Relaxed structures from a DFT study of Ba on Ga's site in GaAl3P4 (P-43m)

They can include metastable forms and reference structures, such as a clean host or a free molecule. Learned potentials proposed many of the starting structures, and made any amorphous part.

A periodic cell (Al36BaGa11P48, charge -1), relaxed in r2SCAN:
96
Lattice="5.4726 10.9453 5.4726 5.4726 5.4726 -10.9453 -5.4726 10.9453 -5.4726" pbc="T T T"
P 1.365 15.034 -12.328
Al 2.732 13.667 -10.952
Ga -0.001 16.405 -10.954
Ba 5.508 5.557 -10.908
Al 2.737 19.148 -10.946
P 4.104 9.556 -9.582
P 1.375 12.299 -9.582
P -1.369 15.033 -9.579
P 4.11 15.022 -9.587
P 1.373 17.772 -9.581
P 4.102 20.518 -9.576
Al 2.737 10.925 -8.215
Al -0.002 13.65 -8.22
Al 5.47 13.655 -8.207
Al 2.747 16.392 -8.226
Al -0.002 19.133 -8.212
Al 5.478 19.143 -8.219
Al 2.727 21.872 -8.2
Al 5.44 24.552 -8.152
Al 5.494 8.279 -8.131
P 4.101 6.825 -6.862
P 1.382 15.01 -6.876
P 4.11 17.768 -6.86
P 6.8 20.564 -6.858
P 1.369 9.56 -6.845
P 6.829 9.636 -6.767
P -1.385 12.299 -6.846
P 4.095 12.292 -6.84
P 6.843 15.024 -6.846
P 1.362 20.5 -6.84
P 4.08 23.212 -6.79
Al 2.728 8.177 -5.478
Ga -0.005 10.933 -5.476
Al 8.139 13.598 -5.451
Al 2.736 13.661 -5.478
Al -2.657 13.75 -5.453
Ga 0.058 16.41 -5.518
Ga 5.48 16.402 -5.478
Al 2.764 19.148 -5.486
Al 8.145 19.205 -5.504
Ga 5.474 21.887 -5.482
Al 2.723 24.603 -5.459
Ga 5.43 10.938 -5.416
P 1.406 17.742 -4.17
P 1.365 6.826 -4.102
P 4.072 9.537 -4.094
P -1.379 9.562 -4.111
P 1.369 12.299 -4.102
P 6.779 12.269 -4.068
P 4.108 15.028 -4.113
P -1.292 15.108 -4.119
P 6.864 17.764 -4.113
P 4.169 20.502 -4.149
P 9.3 14.756 -3.845
P -3.748 12.671 -3.75
Al 0.024 19.071 -2.808
Al 5.489 19.131 -2.753
Al 2.796 21.836 -2.798
Al 2.732 5.453 -2.739
Al -0.004 8.193 -2.743
Al 2.723 10.918 -2.728
Al -2.672 10.951 -2.675
Al 0.002 13.675 -2.738
Al 5.462 13.676 -2.711
Al -2.729 16.4 -2.732
Al 2.746 16.4 -2.749
Al 8.148 16.363 -2.679
P 1.628 20.231 -1.645
P 1.366 4.083 -1.372
P -1.375 6.83 -1.377
P 4.107 6.819 -1.381
P 1.361 9.549 -1.366
P 4.088 12.295 -1.364
P 1.371 15.045 -1.374
P 4.155 17.742 -1.398
P -1.372 17.785 -1.374
P -1.325 12.303 -1.327
P 6.798 15.029 -1.306
Ga -0.002 5.458 -0.005
Al 2.742 8.183 -0.006
Ga 0.004 10.929 0.002
Ga 5.47 10.929 0.006
Al 2.728 13.671 0.001
Ga 0 16.416 -0.002
Ga 5.464 16.416 -0.003
Al 2.795 19.08 -0.035
P 1.334 12.294 1.331
P 4.09 15.093 1.323
P 1.372 6.822 1.368
P 4.102 9.551 1.368
P 6.836 12.292 1.389
P 1.368 17.793 1.365
Al 2.68 10.936 2.678
Al 5.444 13.733 2.669
Al 2.728 16.409 2.725
P 3.789 12.607 3.786

A periodic cell (Al18BaGa5P24, atomic moments summing to 0.5 μB), relaxed in r2SCAN with forces of up to 0.29 eV/Å left:
48
Lattice="-5.4726 -5.4726 5.4726 -5.4726 5.4726 5.4726 -5.4726 0 -10.9453" pbc="T T T"
P -6.772 1.305 -6.877
Ga -5.441 -0.026 -5.492
Al -8.109 2.654 -5.506
Al -8.209 -2.686 -5.436
P -6.826 -1.319 -4.106
P -9.597 1.407 -4.126
P -9.467 -3.95 -3.984
Al -2.772 0.059 -2.785
Al -10.934 -2.68 -2.734
Al -5.49 -2.727 -2.749
Al -8.225 0.027 -2.746
Al -10.947 2.603 -2.588
P -4.095 -1.371 -1.401
P -9.59 -1.322 -1.356
P -6.847 1.378 -1.388
P -9.568 4.096 -1.395
P -6.834 -4.077 -1.342
P -12.355 1.298 -1.268
Ga -5.496 -0.03 -0.069
Al -8.224 -2.705 -0.011
Al -8.225 2.72 -0.014
Ga -10.952 -0.039 0.061
P -9.608 -4.08 1.32
P -6.864 -1.315 1.336
P -4.109 1.309 1.258
P -12.348 -1.379 1.386
P -9.598 1.38 1.37
P -6.881 4.086 1.367
P -1.905 -1.884 1.888
Al -5.469 2.653 2.612
Al -10.954 -2.731 2.728
Al -5.53 -2.682 2.716
Al -8.226 0.028 2.735
Al -2.86 0.048 2.819
Al -13.666 0.062 2.755
P -3.744 3.732 3.717
P -6.987 -3.948 3.965
P -4.165 -1.357 4.145
P -9.62 -1.328 4.092
P -6.848 1.409 4.106
Al -8.236 -2.678 5.436
Ga -11.011 -0.033 5.471
Ga -5.491 0.025 5.468
Al -8.383 2.605 5.459
Ba -5.585 4.91 5.553
P -6.814 -1.334 6.791
P -9.688 1.296 6.88
Al -8.156 0.01 8.149

A periodic cell (Al18BaGa5P24, charge -1), relaxed in r2SCAN with forces of up to 0.12 eV/Å left:
48
Lattice="-5.4726 -5.4726 5.4726 -5.4726 5.4726 5.4726 -5.4726 0 -10.9453" pbc="T T T"
P -6.804 1.298 -6.87
Ba -10.773 -5.361 -5.458
Ga -5.423 0.015 -5.51
Al -8.156 2.644 -5.491
Al -8.143 -2.628 -5.429
P -6.773 -1.273 -4.099
P -9.605 1.383 -4.095
P -9.199 -3.694 -3.684
Al -13.631 -0.042 -2.767
Al -2.816 0.026 -2.785
Al -5.502 -2.719 -2.712
Al -8.24 0.014 -2.739
Al -11.004 2.665 -2.659
Al -5.504 2.753 -2.733
Al -10.952 -2.641 -2.641
P -4.103 -1.387 -1.38
P -6.872 1.385 -1.389
P -9.573 4.073 -1.376
P -6.814 -4.078 -1.272
P -9.613 -1.267 -1.282
P -12.355 1.316 -1.27
Ga -5.485 0.001 -0.081
Al -8.232 -2.69 0.013
Al -8.232 2.724 0.012
Ga -10.967 0.028 0.107
P -9.622 -4.065 1.328
P -6.857 -1.28 1.318
P -4.131 1.311 1.294
P -12.368 -1.368 1.392
P -9.592 1.396 1.427
P -6.889 4.087 1.39
Al -5.528 -2.661 2.683
Al -5.494 2.65 2.667
Al -13.621 0.031 2.848
Al -8.228 0.008 2.768
Al -2.803 -0.034 2.751
P -7.131 -3.837 3.848
P -3.823 3.747 3.794
P -4.146 -1.37 4.135
P -9.668 -1.305 4.123
P -6.862 1.374 4.123
Al -8.293 -2.672 5.457
Ga -10.989 0.009 5.547
Ga -5.476 0.006 5.467
Al -8.288 2.67 5.508
P -6.808 -1.365 6.799
P -9.629 1.32 6.905
P -7.074 3.851 7.059

A periodic cell (Al18BaGa5P24, charge +2, net moment 3 μB), relaxed in HSE06:
48
Lattice="-5.4726 -5.4726 5.4726 -5.4726 5.4726 5.4726 -5.4726 0 -10.9453" pbc="T T T"
P -6.836 1.283 -6.857
P -9.586 -1.41 -6.83
Al -8.079 -2.621 -5.471
Ga -5.437 -0.016 -5.485
Al -8.141 2.592 -5.396
P -9.616 1.341 -4.075
P -4.152 1.394 -4.115
P -12.31 4.058 -4.101
P -6.788 -1.311 -4.045
P -9.177 -3.724 -3.658
Al -2.874 -0.088 -2.805
Al -13.548 -0.03 -2.847
Al -5.482 -2.754 -2.697
Al -8.236 0.007 -2.713
Al -11.004 2.717 -2.73
Al -5.517 2.738 -2.722
Al -10.997 -2.666 -2.604
P -6.877 1.385 -1.372
P -9.6 4.047 -1.352
P -6.838 -4.088 -1.293
P -4.115 -1.418 -1.328
P -9.594 -1.319 -1.302
P -12.342 1.32 -1.328
Ga -5.5 0.004 -0.075
Al -8.237 -2.722 0.021
Al -8.234 2.708 0.029
Ga -10.957 0.019 0.069
P -6.888 -1.292 1.324
P -4.114 1.282 1.344
P -12.346 -1.374 1.374
P -9.597 1.375 1.412
P -6.862 4.082 1.394
Al -5.476 -2.616 2.612
Al -2.726 -0.093 2.703
Al -5.563 2.587 2.665
Al -8.247 0.006 2.768
Al -13.61 -0.081 2.878
P -7.292 -3.724 3.697
P -3.724 3.635 3.715
P -9.665 -1.324 4.111
P -6.881 1.339 4.145
Ga -5.442 0.002 5.438
Al -8.359 -2.668 5.513
Ga -10.983 0.005 5.532
Al -8.21 2.719 5.544
P -6.772 -1.435 6.761
P -9.599 1.321 6.901
Ba -10.58 0.367 10.57

A periodic cell (Al18BaGa5P24, charge +1), relaxed in HSE06:
48
Lattice="-5.4726 -5.4726 5.4726 -5.4726 5.4726 5.4726 -5.4726 0 -10.9453" pbc="T T T"
P -6.831 1.277 -6.882
Al -8.13 -2.563 -5.481
Ga -5.414 0.021 -5.473
Al -8.164 2.576 -5.474
P -6.806 -1.275 -4.073
P -9.65 1.375 -4.095
P -9.184 -3.593 -3.593
Al -5.488 -2.713 -2.721
Al -8.256 0.039 -2.728
Al -2.757 0.039 -2.725
Al -11.075 2.712 -2.723
Al -5.531 2.746 -2.747
Al -11.052 -2.603 -2.61
P -4.104 -1.378 -1.389
P -6.881 1.387 -1.38
P -9.631 4.071 -1.388
P -6.818 -4.055 -1.287
P -9.608 -1.288 -1.297
P -12.406 1.319 -1.312
Ga -5.504 -0.027 -0.071
Al -8.238 -2.697 0.037
Ba -15.597 0.009 0.033
Al -8.253 2.728 -0.008
Ga -10.989 0.036 0.071
P -6.865 -1.318 1.349
P -4.114 1.31 1.28
P -9.6 -4.069 1.374
P -12.416 -1.354 1.353
P -9.611 1.391 1.394
P -6.911 4.109 1.354
Al -5.61 2.591 2.583
Al -5.569 -2.726 2.721
Al -2.77 -0.063 2.672
Al -8.252 -0.005 2.737
Al -13.613 -0.009 2.904
P -3.775 3.614 3.616
P -6.898 -4.07 4.058
P -9.642 -1.356 4.084
P -4.144 -1.377 4.084
P -6.897 1.353 4.108
Al -8.253 -2.758 5.389
Ga -5.474 0.014 5.421
Ga -10.962 -0.031 5.507
Al -8.258 2.723 5.49
P -6.826 -1.4 6.748
P -9.641 1.356 6.853
P -6.92 4.02 6.856
Al -8.153 0 8.06

A periodic cell (Al18BaGa5P24, charge +1), relaxed in HSE06 with forces of up to 0.17 eV/Å left:
48
Lattice="-5.4726 -5.4726 5.4726 -5.4726 5.4726 5.4726 -5.4726 0 -10.9453" pbc="T T T"
P -6.818 1.275 -6.884
Al -8.122 -2.553 -5.484
Ga -5.41 0.02 -5.472
Al -8.152 2.565 -5.471
P -6.797 -1.273 -4.067
P -9.648 1.374 -4.095
P -9.157 -3.581 -3.58
Al -5.485 -2.714 -2.715
Al -8.255 0.038 -2.726
Al -2.765 0.036 -2.731
Al -11.075 2.711 -2.723
Al -5.53 2.744 -2.742
Al -11.052 -2.599 -2.614
P -4.107 -1.376 -1.385
P -6.882 1.387 -1.378
P -9.63 4.07 -1.39
P -6.81 -4.056 -1.277
P -9.612 -1.289 -1.298
P -12.405 1.32 -1.308
Ga -5.504 -0.024 -0.07
Al -8.236 -2.693 0.036
Ba -15.693 0.014 0.022
Al -8.255 2.727 -0.008
Ga -10.989 0.034 0.073
P -6.862 -1.318 1.35
P -4.118 1.31 1.287
P -9.602 -4.064 1.37
P -12.415 -1.357 1.356
P -9.616 1.394 1.393
P -6.912 4.108 1.351
Al -5.615 2.588 2.58
Al -5.565 -2.725 2.719
Al -2.772 -0.062 2.679
Al -8.258 -0.008 2.732
Al -13.601 -0.011 2.914
P -3.746 3.591 3.595
P -6.912 -4.062 4.042
P -9.642 -1.356 4.085
P -4.144 -1.375 4.086
P -6.903 1.351 4.102
Al -8.257 -2.759 5.391
Ga -5.474 0.017 5.418
Ga -10.955 -0.03 5.513
Al -8.259 2.721 5.488
P -6.822 -1.398 6.741
P -9.632 1.356 6.858
P -6.931 4.016 6.864
Al -8.14 0.003 8.053

A periodic cell (Al18BaGa5P24, net moment 1 μB), relaxed in HSE06:
48
Lattice="-5.4726 -5.4726 5.4726 -5.4726 5.4726 5.4726 -5.4726 0 -10.9453" pbc="T T T"
P -6.817 1.282 -6.879
Al -8.132 -2.585 -5.467
Ga -5.411 0.017 -5.494
Al -8.161 2.601 -5.491
P -6.788 -1.274 -4.091
P -9.631 1.376 -4.102
P -9.161 -3.599 -3.602
Al -2.777 0.029 -2.751
Al -5.498 -2.722 -2.723
Al -8.253 0.021 -2.737
Al -11.053 2.695 -2.712
Al -5.524 2.746 -2.746
Al -11.021 -2.614 -2.626
P -4.104 -1.394 -1.396
P -6.878 1.377 -1.39
P -9.606 4.064 -1.392
P -6.812 -4.074 -1.28
P -9.62 -1.278 -1.291
P -12.389 1.32 -1.304
Ga -5.491 -0.028 -0.085
Al -8.238 -2.696 0.018
Ba -15.789 0.04 0.024
Al -8.239 2.722 -0.006
Ga -10.981 0.037 0.081
P -6.863 -1.313 1.332
P -4.132 1.298 1.274
P -9.604 -4.067 1.355
P -12.4 -1.361 1.362
P -9.603 1.394 1.403
P -6.899 4.095 1.364
Al -5.557 2.608 2.609
Al -5.557 -2.71 2.704
Al -8.243 -0.005 2.741
Al -2.781 -0.049 2.691
Al -13.615 0.006 2.878
P -3.757 3.636 3.647
P -6.972 -4.007 3.996
P -4.138 -1.379 4.09
P -9.648 -1.344 4.093
P -6.883 1.357 4.102
Al -8.27 -2.735 5.416
Ga -5.468 0.006 5.426
Ga -10.963 -0.018 5.523
Al -8.263 2.7 5.491
P -6.813 -1.385 6.751
P -9.627 1.343 6.873
P -6.965 3.976 6.906
Al -8.146 -0.024 8.095

A periodic cell (Al18BaGa5P24, charge -1), relaxed in HSE06:
48
Lattice="-5.4726 -5.4726 5.4726 -5.4726 5.4726 5.4726 -5.4726 0 -10.9453" pbc="T T T"
P -6.835 1.29 -6.91
Ga -5.448 -0.001 -5.554
Al -8.175 2.641 -5.507
Al -8.126 -2.68 -5.445
P -4.15 1.362 -4.189
P -6.763 -1.313 -4.122
P -9.584 1.335 -4.113
P -9.197 -3.762 -3.717
Al -13.64 -0.093 -2.751
Al -8.219 -0.029 -2.757
Al -2.826 -0.027 -2.834
Al -5.472 2.726 -2.764
Al -10.926 -2.679 -2.651
Al -5.489 -2.748 -2.726
Al -10.975 2.633 -2.693
P -4.088 -1.412 -1.383
P -6.859 1.374 -1.424
P -9.571 4.045 -1.394
P -6.82 -4.106 -1.304
P -9.598 -1.3 -1.299
P -12.335 1.292 -1.307
Ga -5.471 0.011 -0.106
Al -8.218 -2.721 -0.005
Al -8.217 2.701 -0.006
Ga -10.961 0.004 0.084
P -6.833 -1.291 1.275
P -4.094 1.292 1.293
P -12.342 -1.41 1.368
P -9.576 1.37 1.406
P -6.861 4.048 1.379
Al -5.506 -2.67 2.63
Al -2.797 -0.097 2.74
Al -8.213 -0.029 2.74
Al -5.455 2.637 2.681
Al -13.613 -0.027 2.813
P -7.269 -3.726 3.667
P -3.942 3.848 3.924
P -4.151 -1.42 4.134
P -9.673 -1.309 4.107
P -6.851 1.337 4.096
Al -8.312 -2.673 5.431
Ba -5.516 -5.156 5.453
Ga -10.993 0.002 5.532
Ga -5.483 -0.026 5.465
Al -8.263 2.636 5.496
P -6.813 -1.42 6.798
P -9.607 1.288 6.894
P -7.028 3.835 7.018

A periodic cell (Al18BaGa5P24, net moment 1 μB), relaxed in HSE06:
48
Lattice="-5.4726 -5.4726 5.4726 -5.4726 5.4726 5.4726 -5.4726 0 -10.9453" pbc="T T T"
Al -8.217 -0.089 -8.165
P -9.403 3.893 -6.959
P -6.806 1.306 -6.865
P -9.592 -1.413 -6.781
Ga -10.93 -0.013 -5.458
Ga -5.435 -0.024 -5.526
Al -8.153 2.659 -5.473
Al -8.119 -2.718 -5.415
P -12.259 -1.415 -4.126
P -6.759 -1.329 -4.093
P -9.557 1.342 -4.095
P -12.439 3.859 -3.9
P -9.314 -3.908 -3.838
Al -2.842 -0.059 -2.864
Al -10.892 -2.712 -2.657
Al -13.61 -0.083 -2.715
Al -8.198 -0.019 -2.743
Al -10.924 2.642 -2.666
Al -5.476 2.734 -2.744
P -4.05 -1.409 -1.353
P -6.836 1.371 -1.393
P -9.534 4.057 -1.362
P -6.806 -4.097 -1.317
P -9.576 -1.309 -1.311
P -12.297 1.303 -1.297
Ga -5.44 0.015 -0.088
Al -8.198 -2.711 -0.022
Al -8.192 2.706 0.016
Ga -10.938 -0.006 0.085
P -9.605 -4.074 1.298
P -6.833 -1.285 1.296
P -4.06 1.285 1.324
P -12.317 -1.399 1.39
P -9.555 1.372 1.41
P -6.818 4.053 1.399
Al -5.422 -2.617 2.606
Al -5.404 2.656 2.721
Al -13.615 -0.019 2.804
Al -8.188 0.014 2.756
Al -10.928 2.729 2.756
P -7.372 -3.583 3.551
P -9.651 -1.294 4.097
P -6.814 1.354 4.117
Ba -5.715 -5.131 5.291
Al -8.335 -2.616 5.5
Ga -10.985 0.017 5.533
Al -8.209 2.648 5.531
P -9.579 1.286 6.901

A periodic cell (Al18BaGa5P24, charge +3), relaxed in HSE06 with forces of up to 0.13 eV/Å left:
48
Lattice="-5.4726 -5.4726 5.4726 -5.4726 5.4726 5.4726 -5.4726 0 -10.9453" pbc="T T T"
Al -8.377 -0.041 -7.978
P -6.844 1.357 -6.899
P -9.669 -1.452 -6.683
Al -8.076 -2.812 -5.534
Ga -5.485 -0.034 -5.55
Ga -10.954 0.006 -5.361
Al -8.078 2.808 -5.417
P -9.355 -4.541 -4.518
P -9.46 1.364 -4.162
P -6.786 -1.408 -4.137
P -12.332 -1.387 -4.041
P -12.701 3.591 -3.552
Al -2.879 0.005 -2.911
Al -10.929 -2.843 -2.834
Al -8.13 -0.021 -2.791
Al -10.696 2.68 -2.689
Al -13.608 0.053 -2.606
P -9.519 -1.451 -1.521
P -6.826 -4.052 -1.434
P -12.121 1.368 -1.388
P -6.804 1.379 -1.401
P -9.467 4.159 -1.382
P -4.032 -1.346 -1.315
P -14.879 -0.882 -0.825
Al -8.184 -2.724 -0.067
Ga -10.828 -0.083 -0.035
Ba -1.238 0.028 0.03
Ga -5.473 0.055 -0.019
Al -8.165 2.727 -0.021
P -9.619 -4.085 1.232
P -6.834 -1.319 1.31
P -9.513 1.365 1.329
P -12.121 -1.42 1.391
P -4.07 1.401 1.43
P -6.829 4.125 1.392
Al -5.418 -2.641 2.647
Al -13.527 -0.071 2.671
Al -8.163 0.045 2.718
Al -10.866 2.737 2.706
Al -5.556 2.721 2.746
Al -10.844 -2.774 2.753
P -7.335 -3.57 3.619
P -9.626 -1.239 4.079
P -6.806 1.376 4.185
Ga -11.037 0.036 5.441
Al -8.365 -2.504 5.51
Al -8.338 2.552 5.536
P -9.644 1.237 6.92

A periodic cell (Al18BaGa5P24, charge +1, net moment 2 μB), relaxed in HSE06 with forces of up to 0.11 eV/Å left:
48
Lattice="-5.4726 -5.4726 5.4726 -5.4726 5.4726 5.4726 -5.4726 0 -10.9453" pbc="T T T"
P -6.838 1.285 -6.87
P -9.605 -1.433 -6.811
Ba -10.85 -4.889 -5.563
Al -8.052 -2.642 -5.487
Ga -5.43 -0.009 -5.527
Al -8.198 2.649 -5.495
P -6.759 -1.312 -4.076
P -9.583 1.33 -4.104
P -12.369 3.974 -4.041
P -9.086 -3.676 -3.595
Al -2.846 -0.114 -2.845
Al -5.498 2.723 -2.751
Al -13.649 -0.125 -2.749
Al -8.219 -0.004 -2.74
Al -10.978 2.668 -2.734
Al -10.982 -2.658 -2.594
P -6.854 1.367 -1.395
P -9.581 4.036 -1.372
P -6.817 -4.098 -1.314
P -4.092 -1.422 -1.347
P -9.579 -1.308 -1.299
P -12.336 1.296 -1.347
Ga -5.464 0.01 -0.084
Al -8.214 -2.726 0.002
Al -8.212 2.695 0.005
Ga -10.961 0.018 0.07
P -9.604 -4.095 1.326
P -12.332 -1.409 1.349
P -6.856 -1.298 1.298
P -4.1 1.282 1.337
P -9.577 1.365 1.398
P -6.837 4.044 1.372
Al -5.453 -2.644 2.584
Al -2.748 -0.108 2.722
Al -8.217 -0.004 2.75
Al -5.458 2.643 2.713
Al -10.932 2.719 2.755
Al -13.577 -0.108 2.853
P -7.343 -3.684 3.607
P -3.993 3.894 3.982
P -9.664 -1.321 4.087
P -6.844 1.327 4.109
Al -8.363 -2.662 5.493
Ga -10.974 -0.001 5.531
Ga -5.465 -0.017 5.464
Al -8.2 2.672 5.509
P -6.798 -1.442 6.786
P -9.571 1.299 6.883

A periodic cell (Al18BaGa5P24, charge +1), relaxed in HSE06 with forces of up to 0.13 eV/Å left:
48
Lattice="-5.4726 -5.4726 5.4726 -5.4726 5.4726 5.4726 -5.4726 0 -10.9453" pbc="T T T"
P -6.846 1.28 -6.867
P -9.603 -1.428 -6.805
Ba -10.892 -4.833 -5.52
Al -8.054 -2.654 -5.489
Ga -5.434 -0.009 -5.525
Al -8.208 2.656 -5.502
P -6.764 -1.319 -4.08
P -9.584 1.334 -4.105
P -12.358 3.982 -4.052
P -9.095 -3.699 -3.607
Al -2.848 -0.113 -2.851
Al -5.493 2.725 -2.751
Al -13.646 -0.119 -2.747
Al -8.214 0.001 -2.746
Al -10.981 2.672 -2.737
Al -10.987 -2.67 -2.601
P -4.087 -1.427 -1.354
P -6.847 1.365 -1.395
P -9.583 4.034 -1.37
P -6.82 -4.091 -1.311
P -9.579 -1.311 -1.317
P -12.321 1.288 -1.344
Ga -5.46 0.001 -0.083
Al -8.217 -2.719 0
Al -8.206 2.697 0.002
Ga -10.956 0.006 0.073
P -9.605 -4.091 1.319
P -6.855 -1.303 1.307
P -4.102 1.279 1.339
P -12.336 -1.416 1.351
P -9.575 1.37 1.393
P -6.834 4.044 1.375
Al -5.443 -2.647 2.588
Al -2.746 -0.116 2.718
Al -8.216 0 2.748
Al -5.453 2.649 2.72
Al -10.934 2.717 2.753
Al -13.576 -0.112 2.858
P -7.323 -3.702 3.611
P -4.005 3.92 3.991
P -9.65 -1.327 4.089
P -6.849 1.336 4.109
Al -8.353 -2.674 5.495
Ga -10.977 -0.007 5.523
Ga -5.468 -0.01 5.462
Al -8.201 2.675 5.516
P -6.796 -1.436 6.785
P -9.576 1.289 6.876

A periodic cell (Al18BaGa5P24, charge +2, net moment 3 μB), relaxed in DD-RSH-CAM:
48
Lattice="-5.4726 -5.4726 5.4726 -5.4726 5.4726 5.4726 -5.4726 0 -10.9453" pbc="T T T"
P -6.841 1.287 -6.859
P -9.581 -1.414 -6.834
Al -8.081 -2.623 -5.471
Ga -5.438 -0.015 -5.484
Al -8.144 2.594 -5.395
P -9.614 1.345 -4.07
P -4.149 1.396 -4.109
P -12.305 4.064 -4.106
P -6.791 -1.315 -4.042
P -9.18 -3.727 -3.661
Al -2.872 -0.09 -2.801
Al -13.55 -0.03 -2.847
Al -5.482 -2.754 -2.698
Al -8.237 0.007 -2.713
Al -11.005 2.719 -2.732
Al -5.517 2.737 -2.722
Al -10.998 -2.668 -2.606
P -6.881 1.388 -1.374
P -9.598 4.044 -1.355
P -6.842 -4.085 -1.299
P -4.113 -1.422 -1.329
P -9.59 -1.324 -1.306
P -12.345 1.324 -1.333
Ga -5.5 0.004 -0.074
Al -8.236 -2.724 0.022
Al -8.235 2.709 0.029
Ga -10.957 0.019 0.067
P -6.892 -1.296 1.328
P -12.348 -1.377 1.376
P -4.111 1.286 1.35
P -9.594 1.378 1.415
P -6.865 4.079 1.396
Al -5.476 -2.618 2.614
Al -2.724 -0.093 2.703
Al -5.564 2.59 2.669
Al -8.247 0.005 2.768
Al -13.612 -0.082 2.875
P -7.29 -3.727 3.701
P -3.726 3.637 3.717
P -9.661 -1.328 4.108
P -6.885 1.343 4.143
Ga -5.441 0.002 5.437
Al -8.357 -2.67 5.514
Ga -10.982 0.006 5.531
Al -8.209 2.721 5.544
P -6.775 -1.438 6.763
P -9.595 1.326 6.903
Ba -10.574 0.373 10.563

A periodic cell (Al18BaGa5P24, charge +1), relaxed in DD-RSH-CAM:
48
Lattice="-5.4726 -5.4726 5.4726 -5.4726 5.4726 5.4726 -5.4726 0 -10.9453" pbc="T T T"
P -6.836 1.28 -6.884
Al -8.132 -2.565 -5.481
Ga -5.414 0.021 -5.471
Al -8.167 2.577 -5.474
P -6.81 -1.279 -4.069
P -9.648 1.378 -4.09
P -9.186 -3.592 -3.592
Al -5.487 -2.714 -2.722
Al -8.256 0.039 -2.727
Al -2.755 0.04 -2.722
Al -11.077 2.715 -2.726
Al -5.532 2.746 -2.747
Al -11.055 -2.604 -2.61
P -4.101 -1.381 -1.392
P -6.884 1.39 -1.382
P -9.63 4.067 -1.392
P -6.821 -4.052 -1.291
P -9.605 -1.292 -1.3
P -12.41 1.323 -1.317
Ga -5.504 -0.027 -0.071
Al -8.238 -2.698 0.037
Ba -15.581 0.008 0.033
Al -8.254 2.729 -0.008
Ga -10.99 0.037 0.07
P -4.111 1.314 1.284
P -9.596 -4.065 1.379
P -12.42 -1.357 1.354
P -6.868 -1.323 1.354
P -9.607 1.394 1.396
P -6.915 4.107 1.356
Al -5.613 2.592 2.584
Al -5.57 -2.729 2.724
Al -2.768 -0.063 2.67
Al -8.252 -0.005 2.737
Al -13.616 -0.009 2.902
P -3.777 3.613 3.615
P -6.892 -4.077 4.066
P -9.638 -1.36 4.08
P -4.14 -1.381 4.079
P -6.901 1.356 4.106
Al -8.252 -2.76 5.389
Ga -5.473 0.013 5.421
Ga -10.961 -0.031 5.506
Al -8.257 2.725 5.491
P -6.83 -1.403 6.75
P -6.914 4.028 6.848
P -9.638 1.362 6.856
Al -8.156 0 8.061

A periodic cell (Al18BaGa5P24, charge +1), relaxed in DD-RSH-CAM with forces of up to 0.19 eV/Å left:
48
Lattice="-5.4726 -5.4726 5.4726 -5.4726 5.4726 5.4726 -5.4726 0 -10.9453" pbc="T T T"
P -6.825 1.277 -6.886
Al -8.124 -2.553 -5.484
Ga -5.41 0.02 -5.471
Al -8.156 2.566 -5.471
P -6.802 -1.276 -4.063
P -9.646 1.377 -4.09
P -9.162 -3.581 -3.581
Al -5.486 -2.714 -2.715
Al -8.256 0.038 -2.726
Al -2.761 0.036 -2.727
Al -11.078 2.715 -2.727
Al -5.53 2.744 -2.743
Al -11.056 -2.602 -2.615
P -4.103 -1.38 -1.388
P -6.885 1.39 -1.381
P -9.628 4.066 -1.394
P -6.814 -4.053 -1.28
P -9.609 -1.294 -1.303
P -12.409 1.324 -1.313
Ga -5.504 -0.025 -0.069
Al -8.236 -2.693 0.037
Ba -15.677 0.014 0.022
Al -8.255 2.727 -0.008
Ga -10.989 0.035 0.072
P -4.115 1.315 1.292
P -9.596 -4.061 1.376
P -12.42 -1.36 1.358
P -6.865 -1.323 1.355
P -9.613 1.398 1.397
P -6.918 4.106 1.354
Al -5.619 2.589 2.582
Al -5.565 -2.728 2.723
Al -2.769 -0.062 2.675
Al -8.258 -0.008 2.732
Al -13.604 -0.01 2.913
P -3.752 3.592 3.595
P -6.903 -4.071 4.052
P -9.637 -1.362 4.082
P -4.139 -1.379 4.08
P -6.909 1.354 4.099
Al -8.254 -2.763 5.39
Ga -5.473 0.016 5.416
Ga -10.953 -0.03 5.513
Al -8.257 2.725 5.489
P -6.827 -1.401 6.743
P -9.628 1.362 6.861
P -6.923 4.024 6.855
Al -8.143 0.003 8.054

A periodic cell (Al18BaGa5P24, net moment 1 μB), relaxed in DD-RSH-CAM with forces of up to 0.15 eV/Å left:
48
Lattice="-5.4726 -5.4726 5.4726 -5.4726 5.4726 5.4726 -5.4726 0 -10.9453" pbc="T T T"
P -6.818 1.285 -6.881
Al -8.133 -2.584 -5.464
Ga -5.41 0.017 -5.491
Al -8.161 2.601 -5.491
P -6.791 -1.275 -4.085
P -9.627 1.38 -4.099
P -9.159 -3.597 -3.6
Al -2.778 0.027 -2.751
Al -5.498 -2.722 -2.723
Al -8.255 0.022 -2.735
Al -11.052 2.697 -2.713
Al -5.527 2.745 -2.746
Al -11.022 -2.616 -2.629
P -4.103 -1.396 -1.399
P -6.882 1.379 -1.39
P -9.603 4.063 -1.395
P -6.812 -4.071 -1.282
P -9.618 -1.283 -1.294
P -12.395 1.327 -1.31
Ga -5.493 -0.03 -0.081
Al -8.238 -2.697 0.017
Ba -15.774 0.037 0.023
Al -8.242 2.723 -0.006
Ga -10.983 0.038 0.078
P -6.869 -1.318 1.338
P -4.13 1.302 1.279
P -9.6 -4.062 1.36
P -12.404 -1.363 1.365
P -9.602 1.397 1.404
P -6.902 4.093 1.366
Al -5.561 2.609 2.61
Al -5.556 -2.711 2.706
Al -8.246 -0.004 2.74
Al -2.779 -0.047 2.691
Al -13.615 0.008 2.878
P -3.754 3.63 3.641
P -6.974 -4.008 3.996
P -9.644 -1.35 4.087
P -4.132 -1.383 4.085
P -6.888 1.359 4.098
Al -8.27 -2.735 5.417
Ga -5.466 0.007 5.424
Ga -10.959 -0.019 5.523
Al -8.264 2.701 5.489
P -6.815 -1.388 6.753
P -9.621 1.347 6.878
P -6.967 3.976 6.905
Al -8.146 -0.025 8.094
